* monoclinic Mo2Zn3O9 (P21/m, monoclinic): HSE position of the strongest Raman peak above 50 cm⁻¹ (HSE06) 1001 cm⁻¹, dS/dΩ of the strongest Raman line with ω > 50 cm⁻¹ (HSE06) 165.3 10⁻⁹ per cm and steradian, HSE06 Raman efficiency summed over all non-longitudinal modes above 50 cm⁻¹ 528.5 10⁻⁹ per cm and steradian, strongest-peak-to-total Raman area ratio A_peak/A_total (HSE06) 31 %, highest Γ-point phonon frequency without LO–TO splitting (HSE06) 1010 cm⁻¹
* orthorhombic SnZrO4 (Cmmm, orthorhombic): HSE (remark: with a line 96% as strong at 470 cm⁻¹) position of the strongest Raman peak above 50 cm⁻¹ (HSE06) 602 cm⁻¹